Simulation summary

According to HSE06, Sn on Ga's site next to interstitial H in InGaZnO4 (P2/m) (with its cations ordered, net spin 1 μB at charge +1 and 0 μB at charge 0, in a metastable form at charge +1) (remark: one charge is never the lowest (negative U); the pair isn't bound at some charges) has a charge-state transition level (0/+) referenced to the VBM of 1.27 eV and a charge-state transition level (0/+) under the CBM of 1.75 eV.
At the rev-vdW-DF2 level, NH2 adsorbed on Si-terminated PtSi(011) (axes b < a < c) shows a net Bader charge of the adsorbate of -0.71 e, a ΔΦ_ads at an area of 1.58 nm² per adsorbate of -0.29 eV and a wavenumber of the stiffest harmonic adsorbate mode of 3554 cm^-1.
At the HSE06 on r2SCAN geometries level, Sn on Ge's site at the perfect screw dislocation in Ge (Fd-3m) (Burgers vector 1/2⟨110⟩, line along ⟨110⟩, core structure: glide set, reconstructed with a double period, one defect per 16.1 Å of line) (remark: the same calculation in r2SCAN missed its lab check in Si; an electronic state is unsure) shows a defect–dislocation binding energy for q = 0, positive for attraction of 0.21 eV.
According to transition-state theory on rev-vdW-DF2 with r2SCAN+rVV10's prefactor, a Ta adatom on bare TiN(100) (remark: the same calculation in r2SCAN+rVV10 missed its lab check on barriers; the program warned about an electronic state) has a single-path hopping rate in the most favorable direction at 25 °C of 3.1e+06 s⁻¹, a single-path hopping rate in the most favorable direction at 100 °C of 4.3e+07 s⁻¹, a single-path hopping rate in the most favorable direction at 250 °C of 8.6e+08 s⁻¹ and a single-path hopping rate in the most favorable direction at 400 °C of 4.6e+09 s⁻¹.